When the Rh + Cd system (two neutral atoms in free space) (collision treated classically, repulsive wall only, lowest state found, as a function of relative translational energy) is calculated with scalar-relativistic LDA (remark: not checked against measurements), the momentum-transfer cross section (at 100 eV) is 5.08 Å², the momentum-transfer cross section (at 300 eV) is 3.27 Å², the momentum-transfer cross section (at 1000 eV) is 1.85 Å² and the momentum-transfer cross section (at 3000 eV) is 1.02 Å².
We ran scalar-relativistic Hartree-Fock on the O + Ta system (two neutral atoms in free space) (collision treated classically, repulsive wall only, lowest state found, as a function of relative translational energy) (remark: not checked against measurements) and found that its momentum-transfer cross section (at 100 eV) is 2.74 Å², its momentum-transfer cross section (at 300 eV) is 1.72 Å², its momentum-transfer cross section (at 1000 eV) is 0.910 Å² and its momentum-transfer cross section (at 3000 eV) is 0.442 Å².
We ran scalar-relativistic CCSD(T) on an isolated pair of neutral Mg and Pb atoms (lowest electronic state found, classical scattering by the repulsive part of the potential, by centre-of-mass energy) (remark: not checked against measurements) and found that its momentum-transfer cross section (at 100 eV) is 4.13 Å².
When the H + Xe system (two neutral atoms in free space) (collision treated classically, repulsive wall only, lowest state found, as a function of relative translational energy) is calculated with scalar-relativistic r²SCAN (remark: not checked against measurements), the momentum-transfer cross section (at 100 eV) is 1.34 Å², the momentum-transfer cross section (at 300 eV) is 0.598 Å², the momentum-transfer cross section (at 1000 eV) is 0.217 Å² and the momentum-transfer cross section (at 3000 eV) is 0.0699 Å².